Calculated properties

Formula; Space group; Case; Theory; Remark; Result; measured
hafnium diselenide; #14; (100)-plane biaxial strain: +2%; HSE06@PBE; -; computed band-gap energy 1.32 eV; unstrained HfSe2 (phase not stated): band gap = 1.13 eV (indirect, bulk)
ZrTaSi4; #22; -; PET-OMAD-S (machine-learned potential); -; bulk modulus B 149 GPa; -
CsCrF5; #26; -; PBE+U; -; net spin moment 0.00 μ_B/atom; -
2H-gallium antimonide; -; uniaxial ε_[0001] = -1.5%, ε⊥ = 0; PBE; -; softest optical mode frequency at q = 0 (negative if unstable) 32.91 1/cm; -
AlPN2; -; sheet, +0.8% biaxial strain in its plane; HSE06; -; computed Eg (direct) 3.125 eV; -
Al2BiPO8; #16; -; LDA; doubtful: it includes the strain energy of another functional's geometry; heat of formation -1.88 eV per atom; -
Cr3Re2B; #213; -; PBE; -; maximum spin magnetic moment on a single atom 0.000 μ_B; -
Ba2LaSbO6; R-3; -; MACE-MPA-0 (machine-learned potential); -; "G_Hill 43.12 GPa; Hill-averaged Young's modulus 115.1 GPa; C11 178.3 GPa; C12 97.11 GPa; C13 81.32 GPa; C33 168.2 GPa"; -
MgCaO2; #166; -; PBEsol; -; mh* (harmonic average over directions) 0.866 m₀; -
Sn2SSe3; #164; -; LDA; doubtful; average DOS within approximately ±0.4 eV of the Fermi level 0.413 states/eV per atom; -
CdHgSTe; #156; (0001)-plane biaxial strain: -1%; Stillinger-Weber (force field); without LO-TO splitting; highest optical phonon frequency at Γ 333 1/cm; -
Co2NiPt; I4/mmm; -; rSCAN; -; "average DOS within approximately ±0.2 eV of the Fermi level 0.774 states/eV per atom; mean Fermi velocity ⟨vF⟩ 4.106 10⁵ m/s; spin polarization near the Fermi level -63.52 %; maximum spin magnetic moment on a single atom 2.054 μ_B"; -